DFT results

At the PBEsol level, a neutral Sn-on-Nb antisite in NbSnS2 in P63/mmc (32-atom cell) shows a density of states N(E) averaged over approximately EF ± 0.4 eV of 0.388 states/eV per atom.
At the PBE+D3 level, Si2CGe in R3m shows a density of states N(E) averaged over approximately EF ± 0.4 eV of 0.156 states/eV per atom.
According to PET-MAD-S 1.6 (machine-learned potential), the (100) surface of Nb2C in Pnma (16.3 Å film) has a surface formation energy of 3.2 J/m^2.
According to PBE0@PBE, hydrogen at the fluorine position in tricesium hexafluoroaluminate in Fm-3m (sublattice concentration 1/24) has a calculated maximum bandgap in the neighbourhood of the Fermi energy of 6.658 eV and a calculated energy gap between occupied and unoccupied states of 6.658 eV.
At the PBE level, the (11-20) surface plane of zinc indium aluminum sulfide ZnInAlS4 in R3m (film 5.9 angstroms in thickness) (remark: doubtful: the cells may differ in a second way, such as a distortion that only some of them made, so their differences needn't come from the stated change) shows an E_vac − E_CBM of 4.6 eV.
According to LDA, a 2D form of antimony(III) telluride in R-3m (2-layer-thick film) has a valence band maximum below the vacuum level of 4.9 eV.
At the PBEsol level, a neutral phosphorus vacancy (site 2 of 2) in In5P3As2 in Cm (30 atoms per supercell) (remark: doubtful) shows a total spin magnetic moment of the cell of 0.443 μB and a largest local spin magnetic moment μ_spin of 0.069 μB.
At the MACE-MPA-0+D3(BJ) (machine-learned potential) level, a 2D form of BiScSe2Te in R3m (number of layers: 1) shows a cleaving energy of 0.5 J/m^2.
According to LDA, MoSi2-type Hf2Cu in I4/mmm has a formation energy per atom of -0.2 eV atom⁻¹.
According to PBE, In substituting for Si in willemite-II Si3N4 in I-43d (1 in 12) (remark: doubtful) has a ΔE_sub of 4.7 eV.
At the r2SCAN level, ScIn2GaAl2N6 in Cm shows a hole effective mass mh* harmonically averaged over directions of 2.041 m₀ and a mixing enthalpy with respect to Cm ScGa3Al2N6 and Cm ScIn3Al2N6 of 1.483 meV atom⁻¹.
According to rev-vdW-DF2, a 2D form of CdI2-type platinum(IV) oxide (number of layers: 1) has a valence band maximum below the vacuum level of 7.2 eV.
According to EAM (force field), ZrTi3 in P63/mmc has a V/N of 19 A^3/atom.
At the r2SCAN level, the (010) surface plane of beryllium mercury zinc telluride BeHgZnTe3 in Cm (film 8.5 angstroms in thickness) shows a mean nearest-neighbour distance of 2.513 Å, a slab thickness between the outermost nuclei of 7.041 Å and a closest atom–atom distance of 2.383 Å.
According to PBE+D3(BJ), In6Te2Se3S in Cm has a theoretical density of 6.172 g/cc, a mean nearest-neighbour distance of 2.712 Å, a lattice constant a of 11.96 Å, a unit-cell edge length b of 4.212 Å, a lattice parameter c of 13.80 Å and a ∠(a, c) of the conventional cell of 110.2 degrees.
According to LDA, a 2D form of HfSSe has a valence band maximum below the vacuum level of 6.0 eV.